First-principles data

Co2PtPd (Pmmm)
functional: MACE-MPA-0 (machine-learned potential)
bulk modulus: 198 GPa

TaLi2SbO6 (R-3, #148)
functional: GGA-PBE
bulk modulus: 147 GPa

TiO2 (Fm-3m, #225), using the HfO2 cell parameters
functional: GGA-PBEsol
bulk modulus: 135 GPa
measured: unstrained TiO2 (phase not stated): bulk modulus 214 GPa (adiabatic)

Ba2TiMoO6 (P4/mmm)
functional: PET-OMAD-S (machine-learned potential)
bulk modulus: 180 GPa